DFT results

SnBi (space group Cmce, #64) by PBE+D3 → density of electronic states g(E) within roughly 0.2 eV on either side of the Fermi level 0.528 states/eV per atom
Ta$_5$NbN$_6$ (space group P$\bar{6}$, #174), neutral V$_\text{N}$, 36-atom cell by GGA-PBEsol → avg. 1NN radial relaxation around the defect (+ outward, − inward) -0.020 Å, maximum host-atom displacement 0.100 Å
WHfSe$_4$ (space group Cm, #8) by optB88-vdW → lowest optical phonon frequency at Γ (imaginary shown as negative) 73.43 cm-1
Fe$_2$Co$_5$ (space group C2/m, #12), (100) surface plane, 8.1 Å film by GGA-PBE → magnetization M 1.96 μB per atom
Sr2Ca2SiGe (space group Pmn21) by PW91 → CBM effective mass 0.20 m_e
HgZnSe$_2$ (space group P3m1, #156), (11$\bar{2}$0) surface plane, 6.2 Å film by GGA-PBEsol → electron affinity 4.22 eV
Li$_2$CoTiO$_4$ (space group C2/m, #12) by optB88-vdW → largest local spin magnetic moment μ$_{spin}$ 2.485 μ_B
paratellurite (tellurium(IV) oxide), neutral O$_\text{i}$, 24-atom cell by GGA-PBE → calculated largest gap near E$_F$ 1.992 eV, calculated energy gap between occupied and unoccupied states 1.992 eV; vs lab value: undoped TeO2 (α, P41212): optical gap 3.75 eV
AlGa$_3$Se$_4$ (space group P3m1, #156) by PBE+D3(BJ) → volume per atom 24.8 Å^3/atom
HfTe$_2$ (hafnium(IV) telluride) (space group P$\bar{3}$m1, #164), As$_\text{Te}$, under -2% of biaxial strain in the (0001) plane, 1 in 18 by PBE+D3(BJ) → density of electronic states g(E) within roughly 0.4 eV on either side of the Fermi level 0.298 states/eV per atom
Sc$_4$AlInN$_6$ (space group Cmmm, #65), (010) surface plane, 6.7 Å film by GGA-PBE → calculated min. direct gap 0.999 eV
cubic trilithium bismuthide, neutral V$_\text{Li}$ (next to 4 Bi and 4 Li), 32-atom cell by GGA-PBEsol (remark: doubtful) → net magnetic moment of the simulation cell (spin only) 0.001 μ_B, largest local spin magnetic moment μ$_{spin}$ 0.000 μ_B
PbAs2O6 (space group P-31m) by GGA-PBE → volume per atom 13.2 Å^3/atom
TiSi (titanium monosilicide) (space group Cmmm, #65), (100) surface plane, 7.2 Å film by DFT-LDA → γ$_{surf}$ 1.84 J/m^2
Pd (palladium) (space group Fm$\bar{3}$m, #225), Au$_\text{Pd}$, 1 in 27 by GGA-PBEsol → substitution energy E$_{sub}$ -0.15 eV
HfZrO4 (space group Pc), (010) surface, 10.1 Å film by HSE06@PBE → calculated E$_{gap}$ 5.24 eV
InGa$_2$Al$_2$Sb$_2$As$_3$ (space group Cm, #8) by HSE06@PBE → calculated E$_{gap}$ 0.83 eV
WP (tungsten monophosphide), (100) thin film, about 8 Å thick, with Bi for the outermost P by GGA-PBEsol → nearest-neighbor distance averaged over all atoms 2.533 Å, vertical distance between the top and bottom atoms 9.243 Å, separation between a replacement atom and the closest atom in the rest of the thin film 3.002 Å
CaMg$_2$Bi$_2$ (space group P$\bar{3}$m1, #164), (11$\bar{2}$0) surface plane, 9.5 Å film by GGA-PBE → calculated min. direct gap 0.639 eV
NiGaS$_2$Br$_2$ (space group Pmm2, #25), two-dimensional (2D) nanosheet, 1 layer by rVV10 → spin polarization near the Fermi level 27.10 %
Li$_4$SbVO$_6$ (space group C2, #5) by GGA-PBE → calculated E$_{gap}$ 0.00 eV
YB$_2$C$_2$ (space group P4/mbm, #127), Cl$_\text{B}$, 1 in 16 by GGA-PBE → density of electronic states g(E) within roughly 0.4 eV on either side of the Fermi level 0.150 states/eV per atom
SnGe$_2$ (space group P$\bar{6}$m2, #187), neutral Ge$_\text{i}$, 36-atom cell, Sn-rich by PBE+D3(BJ) → defect formation enthalpy ΔH$_f$ 1.68 eV
In$_3$GaSe$_3$S (space group P3m1, #156), neutral Ga$_\text{Se}$ (site 1 of 3), 32-atom cell by PBE+D3(BJ) (remark: doubtful: the moment doesn't fit the electron count, so bands are partly filled on this k-mesh) → net magnetic moment of the simulation cell (spin only) 0.556 μ_B, largest local spin magnetic moment μ$_{spin}$ 0.082 μ_B